CsPbBi (space group C2/c, #15)
functional: DFT-r2SCAN
calculated smallest direct band-gap energy Eg,dir: 1.37 eV

Na₄PdSe₂S (space group Immm, #71)
functional: DFT-HSE06
calculated smallest direct band-gap energy Eg,dir: 2.11 eV

RbAuCl₂ (space group I4̄2m, #121)
functional: DFT-HSE06
calculated smallest direct band-gap energy Eg,dir: 4.40 eV

HgSnBr2F4 (space group I-4m2)
functional: DFT-HSE06
calculated smallest direct band-gap energy Eg,dir: 1.83 eV